SnH4 adsorbed on silanol-terminated α-cristobalite SiO2(101), 4.9 single (non-geminal) silanols per nm², undissociated, 0.61 molecules/nm²
functional: r2SCAN+rVV10
net Bader charge of the adsorbate: 0.02 e
VL shift upon adsorption: 0.02 eV

atomic nitrogen on the bare Mo(110) surface, 0.89/nm² coverage
functional: r2SCAN+rVV10
net Bader charge of the adsorbate: -1.28 e
adsorbate-induced work function change: 0.06 eV
absolute net spin population of the adsorbate from Hirshfeld analysis: 0.00 Bohr magnetons

cyclo[CH(Si)CHCHCHCH]* on Si-terminated IrSi(011) (lattice axes b < a < c)
functional: rev-vdW-DF2
net Bader charge of the adsorbate: -0.36 e
ΔΦ (after minus before adsorption) at one adsorbate per 1.57 nm²: -0.34 eV
ω_max of the adsorbate (harmonic): 3104 cm-1

CH3CCHC(CH2)O adsorbed on the Si-precovered (15.4 nm⁻²), Co/Si-terminated (100) surface of CoSi, slab cell with a surface area of 1.17 nm²
functional: rev-vdW-DF2
remark: the surface itself rearranges
net Bader charge of the adsorbate: -2.47 e
change in work function due to adsorption: -0.20 eV
ω_max of the adsorbate (harmonic): 3026 cm-1

SiBr4 on the Si(100)-(2×1):H surface, one H on every dimer atom, undissociated, 0.85 molecules/nm²
functional: r2SCAN+rVV10
net Bader charge of the adsorbate: 0.00 e
VL shift upon adsorption: -0.04 eV

SiHCl3 adsorbed on TiN(111) with O occupying all sites of the next N layer, undissociated, 1.08 molecules/nm²
functional: r2SCAN+rVV10
remark: an idealized termination
net Bader charge of the adsorbate: 0.02 e
adsorbate-induced work function change: -0.32 eV

Ru(CH3C(CH2)CC(CH2)CH3) adsorbed on Ru(10-11)
functional: rev-vdW-DF2
net Bader charge of the adsorbate: -0.77 e
ΔΦ (after minus before adsorption) at one adsorbate per 0.93 nm²: -1.15 eV
ω_max of the adsorbate (harmonic): 2998 cm-1

SiHMe3 adsorbed on β-Si3N4(0001) with 6.0 OH and 6.0 NH per nm², undissociated, 0.67 molecules/nm²
functional: r2SCAN+rVV10
remark: the surface is metastable, as it has a lower form
net Bader charge of the adsorbate: 0.03 e
VL shift upon adsorption: -0.26 eV

OH adsorbed on fluorinated anatase TiO2(101), with 5.2 terminal F and 5.2 bridging F per nm², coverage 0.86 per nm², intact
functional: r2SCAN+rVV10
net Bader charge of the adsorbate: -0.06 e
VL shift upon adsorption: -0.42 eV
absolute net spin population of the adsorbate from Hirshfeld analysis: 0.76 Bohr magnetons

Hf(NEtMe)4 adsorbed on bare RuO2(110), undissociated, 0.85 molecules/nm²
functional: r2SCAN+rVV10
remark: partly dissociated, with a bond stretched by over 18%; the slab's magnetism is unchecked; the slab's magnetism is probably much exaggerated; at best metastable, as a reacted form is lower in r2SCAN+rVV10
net Bader charge of the adsorbate: 0.77 e
adsorbate-induced work function change: -1.56 eV
absolute net spin population of the adsorbate from Hirshfeld analysis: 0.43 Bohr magnetons

RuO4(ads) on surface-fluorinated monoclinic-phase ZrO2(-111) with 18.0 F per 100 Å², undissociated, 0.75 molecules/nm²
functional: r2SCAN+rVV10
remark: the surface is metastable, as it has a lower form
net Bader charge of the adsorbate: 0.05 e
VL shift upon adsorption: -0.51 eV

PH2 on the (111) surface of platinum
functional: rev-vdW-DF2
net Bader charge of the adsorbate: 0.44 e
ΔΦ (after minus before adsorption) at one adsorbate per 1.29 nm²: -0.49 eV
ω_max of the adsorbate (harmonic): 2334 cm-1